DFT results

1. two-atom system of uncharged Cr and Tc in free space, lowest electronic state located, positive if the negative end points away from Tc: scalar-relativistic r²SCAN dipole moment at R = 0.6 Å -0.50 D, dipole moment at R = 0.7 Å -1.35 D, dipole moment at R = 0.8 Å -1.04 D, dipole moment at R = 0.9 Å -1.07 D, dipole moment at R = 1 Å -1.03 D, dipole moment at R = 1.1 Å -0.79 D
2. gaseous SnCpMe3, name: (cyclopentadienyl)trimethyltin: ωB97M-V without VV10//ωB97X-D3(BJ) magnitude of the dipole moment 1.58 D
3. two-atom system of uncharged H and Ba in free space, lowest electronic state located, positive if the negative end points away from Ba: scalar-relativistic r²SCAN dipole moment at R = 0.25 Å 0.56 D, dipole moment at R = 0.3 Å 0.68 D, dipole moment at R = 0.35 Å 1.15 D, dipole moment at R = 0.4 Å 0.06 D, dipole moment at R = 0.45 Å 0.90 D, dipole moment at R = 0.5 Å 0.58 D
4. two-atom system of uncharged He and Ar in free space, lowest electronic state located, positive if the negative end points away from Ar: scalar-relativistic r²SCAN dipole moment at R = 0.6 Å 1.49 D, dipole moment at R = 0.7 Å 1.14 D, dipole moment at R = 0.8 Å 0.65 D, dipole moment at R = 0.9 Å -1.49 D, dipole moment at R = 1 Å -1.69 D, dipole moment at R = 1.1 Å -1.27 D